First-principles data

compound & space group & case & functional & remark & result \\
\hline
CaCu3Ge & P4mm & - & DFT (PBEsol) & - & lowest zone-center optical phonon frequency (negative if imaginary) 43.48 1/cm \\
rhombohedral CaMgSbI & R-3m & - & DFT-LDA & - & CBM effective mass 0.34 m0 \\
CdIn2Se2Te2 & C2 & - & DFT (PBEsol) & - & polycrystalline transverse sound velocity 1.594 km s⁻¹; θD from elastic constants 167.5 K \\
tetragonal Sc2MnAuC & P4/mmm & - & MACE-MPA-0 (machine-learned potential) & not the ground state & isotropic shear modulus μ (Hill approximation) 48.36 GPa; polycrystalline Young's modulus (Hill) 122.9 GPa; C11 168.9 GPa; C12 38.48 GPa; C13 54.36 GPa; C33 172.0 GPa \\
orthorhombic IrC2 & Immm & - & hybrid DFT (HSE06) & - & cell volume per atom 9.9 Å³/atom \\
tetragonal Ti3Pd2Zn & P4mm & - & DFT (r2SCAN) & - & ΔHf -0.47 eV/atom \\
monoclinic Ag3PdNi & P2/m & at 4 GPa & MACE-MPA-0 (machine-learned potential) & without LO-TO splitting & highest phonon wavenumber at q = 0 (without LO–TO splitting) 216 1/cm \\
rhombohedral Sn2Si7C & R3m & -0.75% biaxial strain in the (0001) plane & hybrid DFT (HSE06) & - & calculated energy band gap 0.00 eV \\
Sn3Ge3S2Se2Te2 & Cm & - & DFT (PBEsol) & doubtful: the gap is so narrow that the bands may be crossed or inverted & calculated energy band gap 0.05 eV \\
hexagonal ZnAl2B6 & P6/mmm & on the lattice of MgAl2B6 & optB86b-vdW & - & DOS near EF (about ±0.2 eV) 0.104 states/eV per atom \\
SrPbCu2As2 & P-3m1 & - & DFT (PBEsol) & - & C33 81.77 GPa; C44 32.29 GPa; νH 0.294; longitudinal sound speed in the polycrystalline material 3.900 km s⁻¹; polycrystalline transverse sound velocity 2.108 km s⁻¹; θD from elastic constants 253.1 K \\
trigonal NbMoS3Se & P3m1 & +1.5% uniaxial strain along [11-20], other dimensions held & GFN1-xTB (tight binding) & doubtful: it relaxed to a cell whose proportions differ from the given one's by over 8% & DOS near EF (about ±0.2 eV) 0.799 states/eV per atom; E(ε) − E(0) 1.607 meV atom⁻¹; uniaxial tensile stress (negative in compression) 1.817 GPa \\